| formula | space group | functional | remark | result | measured |
|---|---|---|---|---|---|
| Y2ScRu2 | No. 71 | r2SCAN | - | unscreened intraband plasma energy 3.54 eV; smallest principal Drude plasma energy ħω_p 3.24 eV; energy of the lowest-lying plasmon 9.70 eV; opaque-surface solar absorptance α_sol 43 %; visible light transmittance of a 10 nm film 20 %; hyperbolic window width 0.00 eV | - |
| MnCuAu4 | No. 12 | r2SCAN | - | bulk modulus B 141 GPa | - |
| Sc6Ni7Zn16 | No. 225 | r2SCAN | - | E_form -0.38 eV per atom | - |
| La2Zn2In3 | No. 63 | r2SCAN | - | mean Bader charge on lanthanum atoms 1.40 e; mean Bader charge on zinc atoms -0.28 e; mean Bader charge on indium atoms -0.75 e | - |
| GeS2 | Ibam | HSE06 | - | calculated VBM–CBM gap 3.03 eV | GeS2 (amorphous): optical gap = 3.15 eV |
| RbOsOCl4 | No. 12 | r²SCAN+rVV10 | - | convex hull distance ΔE_hull 19 meV atom⁻¹; atomization energy per atom 3.79 eV per atom; ρ_calc 4.48 g cm⁻³; E_form (SOC) -1.287 eV per atom | - |
| K2LiAlBi2 | No. 72 | r²SCAN+rVV10 shifted to the HSE06 gap | - | long-wavelength limit of the optical refractive index n∞ 3.02; high-frequency relative permittivity 9.14; RI at 589 nm 3.72; zero-frequency electronic birefringence Δn(0) 0.240; Δn(589 nm) 0.465; direct absorption onset at α = 1 μm⁻¹ 1.35 eV | - |
| Ag2InTe3 | No. 9 | r²SCAN+rVV10 | - | 4d orbital population per Ag atom (occupied states) 9.8; mean energy of the filled silver 4d states measured from the Fermi level -4.04 eV; 5s orbital population per In atom (occupied states) 1.1; mean energy of the filled indium 5s states measured from the Fermi level -5.98 eV; 5p orbital population per In atom (occupied states) 1.7; 5s orbital population per Te atom (occupied states) 1.8 | - |
| Li2Si | No. 166 | r2SCAN | - | visible light transmittance of a 10 nm film 60 %; hyperbolic window width 0.44 eV; interband ε2 averaged over 800–2500 nm 6.8 | - |
| Mg3TcH7 | No. 194 | r2SCAN | - | convex hull distance ΔE_hull 0.0 meV atom⁻¹; atomization energy per atom 2.87 eV per atom; ρ_calc 2.82 g cm⁻³ | - |
| Ac2RhCl | R-3m | r²SCAN+rVV10 | - | Vzz(Ac) -1.04 ×10²¹ V/m²; EFG asymmetry (Ac) 0.00; Vzz(Rh) -5.22 ×10²¹ V/m²; EFG asymmetry (Rh) 0.00; Vzz(Cl) 0.00 ×10²¹ V/m² | - |
| Sc3NiZn2 | Cmmm | r2SCAN | - | bulk modulus B 91 GPa | - |
| Sr3YAg4 | No. 123 | r2SCAN | - | optical absorption per unit volume of a small spherical particle in water between 400 and 700 nm 33 μm²/μm³; optical absorption per unit volume of a small spherical particle in water between 700 and 1350 nm 13 μm²/μm³ | - |
| C12H12N2O8U | P-1 | r²SCAN+rVV10 | - | calculated smallest direct gap 2.67 eV; calculated Eg (with SOC) 2.45 eV | - |
| Ta3Fe8Al | P3m1 | r2SCAN | - | cell volume per atom 13.2 Å^3/atom | - |
| MnNi4 | No. 87 | r2SCAN | metallic, and in good metals electrons carry most of the heat | K/G 2.08; longitudinal sound velocity vL 5.97 km s⁻¹; transverse speed of sound 3.23 km s⁻¹; average sound speed v_avg 3.60 km s⁻¹; Debye temperature θD 481 K; minimal lattice thermal conductivity (k_min) 1.4 W/m·K | - |